DFT results

1. YCu₃O₆ in P6/mmm: r2SCAN meta-GGA magnetic moment 0.00 μB per atom
2. RbBeNbO₄ in Pna2₁: r2SCAN meta-GGA magnetic moment 0.00 μB per atom
3. BiSc₃O₆ in Pc: r2SCAN+rVV10 magnetic moment 0.00 μB per atom
4. V₂AlAs₃ in P6₃/mcm: r2SCAN+rVV10 magnetic moment 0.00 μB per atom
5. TiRu₂O₆ in Cmmm: r2SCAN meta-GGA magnetic moment 0.00 μB per atom
6. CaSeO4 in C2/c: r2SCAN meta-GGA magnetic moment 0.00 μB per atom
7. Hg₃Ti₆N₅ in P6₃/mmc: r2SCAN meta-GGA magnetic moment 0.00 μB per atom
8. B₂S in I4₁/amd: r2SCAN meta-GGA magnetic moment 0.00 μB per atom
9. Cs₃In₅Si₄O₁₄ in P-6m2: r2SCANh magnetic moment 0.00 μB per atom
10. TiTa2AgZnSn2Ge in P4bm: r2SCAN meta-GGA magnetic moment 0.03 μB per atom
11. Cu₂As₂O₇ in Fdd2: r2SCAN+U magnetic moment 0.00 μB per atom
12. Cu₂ReCl₆ in P-3: r2SCAN+rVV10 magnetic moment 0.00 μB per atom
13. ZrSnGe in C2/m: DFT (PBEsol) magnetic moment 0.00 μB per atom
14. MnAu₅ in P-3m1: r2SCAN meta-GGA magnetic moment 0.00 μB per atom
15. YTi₄N₅ in P1: r2SCAN meta-GGA magnetic moment 0.00 μB per atom
16. Zr₂IrPd₅ in P4/mmm: r2SCAN meta-GGA magnetic moment 0.00 μB per atom
17. ScCrTaO7 in C2: r2SCAN+rVV10 magnetic moment 0.00 μB per atom
18. CuScO in R-3m: r2SCAN meta-GGA magnetic moment 0.00 μB per atom
19. Y₂V₂Ge₂C in I4/mmm: DFT (PBEsol) magnetic moment 0.00 μB per atom
20. Cr₅ZnN₂ in C2/m: r2SCAN meta-GGA magnetic moment 0.00 μB per atom
21. CaRuSb₂Te₆ in P-1: r2SCAN meta-GGA magnetic moment 0.00 μB per atom
22. Ti₂NbSb in P4₂/mmc: r2SCAN meta-GGA magnetic moment 0.44 μB per atom
23. TaPd₂Ge₃ in P2₁2₁2₁: r2SCAN meta-GGA magnetic moment 0.00 μB per atom
24. Pb₄OSe₃ in Pm-3m: r2SCAN+rVV10 magnetic moment 0.00 μB per atom